First-principles data

[our DFT code (LDA)] Br/P-terminated Si(111) (Br:P = 2:1, ε = +3%) (remark: counted from the hydrogen-terminated face): change in surface stress = 1.61 N/m
[our DFT code (LDA)] ⅔ CN + ⅓ As on the Si face of 3C-SiC(111) at −3% strain (remark: counted from the hydrogen-terminated face): change in surface stress = -1.44 N/m
[PBEsol] diamond C(111) (θ_F = ⅔ ML, θ_N = ⅓ ML) under an applied strain of −1% (remark: counted from the hydrogen-terminated face): change in surface stress = 4.16 N/m
[our DFT code (LDA)] Si(111) terminated with 2/3 CH3 and 1/3 Br under −3% strain (remark: counted from the hydrogen-terminated face): change in surface stress = -0.113 N/m
[our DFT code (LDA)] (111) C face of zinc-blende SiC strained by +3% with CN, NC and phosphorus each occupying a third of the surface sites (remark: counted from the hydrogen-terminated face): change in surface stress = -5.20 N/m
[VASP (PBE)] C-face 3C-SiC(111) terminated with 2/3 ML CN and 1/3 ML As under −1.7% strain (remark: counted from the hydrogen-terminated face): change in surface stress = -6.72 N/m
[PBEsol] ⅓ CN + ⅓ F + ⅓ I on Si(111) at −1% strain (remark: counted from the hydrogen-terminated face): change in surface stress = -0.311 N/m